Q: What does DFT (PBEsol) give for tetragonal SrNiSi$_{3}$(100) (space group I4mm) (10.4 Å slab)?
A: The E$_{surf}$ is 1.09 J m-2.

Task: estimate the DFT (PBEsol) result for monoclinic HgCd$_{3}$S$_{2}$Se$_{2}$ (space group Cm).
Answer: average volume per atom 26.5 Å³/atom

Task: estimate the r2SCAN meta-GGA result for Ti substituting for Cr in K2LiCrF6 (space group Fm-3m) (1 in 4).
Answer: net spin magnetization integrated over the cell 10 μ_B and maximum site-projected spin moment 2.843 μ_B

Q: What does r2SCAN meta-GGA give for hexagonal CaMgIn(10$\bar{1}$0) (space group P$\bar{6}$2m) (13.8 Å slab)?
A: The E$_{surf}$ is 0.90 J m-2.

Q: What does SevenNet-0 (machine-learned potential) give for orthorhombic W$_{3}$CrB$_{4}$ (space group Imm2)?
A: The G$_{Hill}$ is 45.41 GPa, the Young's modulus (Voigt–Reuss–Hill average) is 128.4 GPa, the Poisson's ratio (Hill) is 0.414, the longitudinal sound velocity v$_{l}$ (polycrystalline) is 4.843 km s⁻¹, the transverse elastic wave velocity in the polycrystal is 1.858 km s⁻¹ and the Debye temperature (elastic) is 289.2 K.

Task: estimate the DFT (PBEsol) result for cubic DyCd (space group Pm$\bar{3}$m).
Answer: magnetic moment per atom 2.34 μ_B/atom

Task: estimate the r2SCAN+SOC result for BaCaPt (space group P4/nmm).
Answer: average volume per atom 31.1 Å³/atom

Task: estimate the SevenNet-l3i5 (machine-learned potential) result for $\mathrm{Cd_{Al}}$ in trigonal Sc$_{2}$Pd$_{3}$Al (space group P$\bar{3}$m1) (1-in-8 replacement).
Answer: ΔE$_{sub}$ 0.46 eV

Task: estimate the r2SCAN meta-GGA result for tetragonal K$_{3}$OBr(100) (space group P4/mbm) (10.9 Å slab).
Answer: electron affinity χ 0.64 eV

Q: What does r2SCAN meta-GGA give for $\mathrm{Ti_{La}}$ (site 1 of 2) in triclinic La$_{2}$W$_{2}$O$_{9}$ (1-in-4 replacement)?
A: The net spin magnetization integrated over the cell is 1 μ_B and the maximum site-projected spin moment is 0.682 μ_B.

Task: estimate the HISS result for a freestanding sheet of monoclinic Hf$_{2}$TiS$_{5}$Se (space group Cm) (3-layer-thick film).
Answer: calculated energy gap 1.61 eV

Task: estimate the rev-vdW-DF2 result for monoclinic ZrNbSn$_{2}$Te$_{8}$ (space group Pm).
Answer: ΔH$_{f}$ -0.35 eV atom⁻¹